Calculated properties

Task: estimate the DD-PBE0 on HSE06 geometries result for Ge incorporated on the Hf sublattice (Ge_Hf) in zircon-type hafnium orthosilicate (charge -1, spin 1/2, about C2v symmetry, nucleus: O with 1 Si at 1.63 Å, 1 Ge at 2.07 Å and 1 Hf at 2.23 Å, 2.07 Å from the atom with the most spin, mean of 2 alike) (remark: this charge is never the stable one).
Answer: a_iso(¹⁷O) -104 MHz, oxygen-17 anisotropic hyperfine constant b, defined by A∥ = a + 2b -12.8 MHz and Voronoi atomic spin population ρ 0.083 electrons

Q: What does PBEsol on HSE06 geometries give for a missing O atom neighboring As incorporated on the Si sublattice (v_O–As_Si) in α-quartz silicon dioxide in P3₂21, trigonal (charge 0, spin 1/2, about C1 symmetry, nucleus: O with 1 Si at 1.62 Å and 1 As at 1.77 Å, 3.42 Å from the atom with the most spin)?
A: The a_iso(¹⁷O) is 7.78 MHz, the oxygen-17 anisotropic hyperfine constant b, defined by A∥ = a + 2b is -2.40 MHz, the nuclear quadrupole coupling constant of ¹⁷O is -6.93 MHz and the Voronoi atomic spin population ρ is 0.013 electrons.

Q: What does DD-PBE0 on HSE06 geometries give for S incorporated on the O sublattice (S_O) in baddeleyite-type hafnia (charge +1, spin 1/2, on the O site with 3 Hf at a mean 2.08 Å, about C1 symmetry, nucleus: O with 3 Hf at 2.07 to 2.14 Å, 2.58 Å from the atom with the most spin) (remark: this charge is never the stable one)?
A: The a_iso(¹⁷O) is -5.54 MHz, the oxygen-17 anisotropic hyperfine constant b, defined by A∥ = a + 2b is -4.47 MHz, the nuclear quadrupole coupling constant of ¹⁷O is -1.33 MHz and the Voronoi atomic spin population ρ is 0.026 electrons.

Task: estimate the HSE06 result for In on Al's site in α-Al2O3 in R-3c (charge -1, spin 1/2, about C3 symmetry, nucleus: O with 4 Al at 1.86 to 1.99 Å, 3.12 Å from the atom with the most spin, mean of 3 alike) (remark: this charge is never the stable one).
Answer: a_iso(¹⁷O) -28.5 MHz, oxygen-17 anisotropic hyperfine constant b, defined by A∥ = a + 2b -1.90 MHz, nuclear quadrupole coupling constant of ¹⁷O 2.25 MHz, η_Q 0.39, Voronoi atomic spin population ρ 0.028 electrons and local s-channel spin population (PAW-sphere projection) 0.003 electrons

Task: estimate the HSE06 result for Hg incorporated on the Ga sublattice (Hg_Ga) in InGaZnO₄ (IGZO) in P2/m, monoclinic (Ga and Zn ordered in rows, charge 0, spin 1/2, about Cs symmetry, nucleus: O with 1 Hg at 2.09 Å and 3 In at 2.19 to 2.22 Å, 4.27 Å from the atom with the most spin).
Answer: a_iso(¹⁷O) -32.1 MHz, oxygen-17 anisotropic hyperfine constant b, defined by A∥ = a + 2b -25.7 MHz, nuclear quadrupole coupling constant of ¹⁷O -5.40 MHz, η_Q 0.03, Voronoi atomic spin population ρ 0.150 electrons and local s-channel spin population (PAW-sphere projection) 0.005 electrons

Task: estimate the DD-PBE0 on HSE06 geometries result for C on O's site in monoclinic ZrO2 in P21/c (charge +3, spin 1/2, on the O site with 3 Zr at a mean 2.09 Å, about C1 symmetry, nucleus: O with 4 Zr at 2.11 to 2.32 Å, 4.22 Å from the atom with the most spin).
Answer: a_iso(¹⁷O) -6.62 MHz, oxygen-17 anisotropic hyperfine constant b, defined by A∥ = a + 2b -2.14 MHz, nuclear quadrupole coupling constant of ¹⁷O 0.72 MHz and Voronoi atomic spin population ρ 0.014 electrons

Task: estimate the DD-PBE0 on HSE06 geometries result for Mg on In's site next to a vacancy of In in bixbyite In2O3 in Ia-3 (charge 0, spin 1, on the In site with 6 O at a mean 2.18 Å and the In site with 6 O at a mean 2.19 Å, about C1 symmetry, nucleus: O with 3 In at 2.07 to 2.15 Å, 2.82 Å from the atom with the most spin).
Answer: a_iso(¹⁷O) -2.89 MHz, oxygen-17 anisotropic hyperfine constant b, defined by A∥ = a + 2b -2.77 MHz, nuclear quadrupole coupling constant of ¹⁷O 5.84 MHz and Voronoi atomic spin population ρ 0.029 electrons

Task: estimate the PBEsol on HSE06 geometries result for the N interstitial (Nᵢ) in B4 zinc(II) oxide (charge +2, spin 1/2, about Cs symmetry, nucleus: O with 1 N at 1.36 Å and 1 Zn at 2.04 Å, 1.36 Å from the atom with the most spin) (remark: this charge is never the stable one).
Answer: a_iso(¹⁷O) -7.64 MHz, oxygen-17 anisotropic hyperfine constant b, defined by A∥ = a + 2b -25.1 MHz, nuclear quadrupole coupling constant of ¹⁷O -10.4 MHz and Voronoi atomic spin population ρ 0.144 electrons

Task: estimate the PBEsol on HSE06 geometries result for the H interstitial neighboring O on the N site (Hᵢ–O_N) in Si₂N₂O (disilicon dinitride oxide) in Cmc2₁, orthorhombic (charge +1, spin 1/2, about C1 symmetry, nucleus: O with 3 Si at 1.77 to 1.80 Å, part of the defect, 2.9 Å from the atom with the most spin) (remark: this charge is never the stable one).
Answer: a_iso(¹⁷O) -0.38 MHz, oxygen-17 anisotropic hyperfine constant b, defined by A∥ = a + 2b -0.71 MHz, nuclear quadrupole coupling constant of ¹⁷O 6.25 MHz and Voronoi atomic spin population ρ 0.004 electrons

Q: What does HSE06 give for an oxygen divacancy (v_O–v_O) in quartz-type germania (charge -1, spin 1/2, about C2 symmetry, nucleus: O with 2 Ge at 1.72 to 1.82 Å, 3.78 Å from the atom with the most spin, mean of 2 alike)?
A: The a_iso(¹⁷O) is -35.4 MHz, the oxygen-17 anisotropic hyperfine constant b, defined by A∥ = a + 2b is -3.88 MHz, the nuclear quadrupole coupling constant of ¹⁷O is -7.89 MHz, the η_Q is 0.43, the Voronoi atomic spin population ρ is 0.025 electrons and the local s-channel spin population (PAW-sphere projection) is 0.004 electrons.

Q: What does HSE06 give for Al incorporated on the Zr sublattice (Al_Zr) in ordered Hf₀.₅Zr₀.₅O₂ in Pc, monoclinic (polar orthorhombic phase, Hf and Zr in alternate (001) planes, charge +1, spin 1, about C1 symmetry, nucleus: O with 2 Zr at 2.00 to 2.25 Å and 1 Hf at 2.13 Å, 2.69 Å from the atom with the most spin) (remark: a lower, rearranged state exists)?
A: The a_iso(¹⁷O) is -4.55 MHz, the oxygen-17 anisotropic hyperfine constant b, defined by A∥ = a + 2b is -4.13 MHz, the nuclear quadrupole coupling constant of ¹⁷O is 1.60 MHz, the η_Q is 0.49, the Voronoi atomic spin population ρ is 0.046 electrons and the local s-channel spin population (PAW-sphere projection) is 0.001 electrons.

Task: estimate the PBEsol on HSE06 geometries result for Cu incorporated on the Ti sublattice (Cu_Ti) in anatase titania (charge +2, spin 5/2, about Cs symmetry, nucleus: O with 2 Ti at 1.92 to 1.94 Å and 1 Cu at 1.93 Å, 1.93 Å from the atom with the most spin) (remark: a lower, rearranged state exists).
Answer: a_iso(¹⁷O) -11.2 MHz, oxygen-17 anisotropic hyperfine constant b, defined by A∥ = a + 2b -3.91 MHz, nuclear quadrupole coupling constant of ¹⁷O -3.93 MHz and Voronoi atomic spin population ρ 0.143 electrons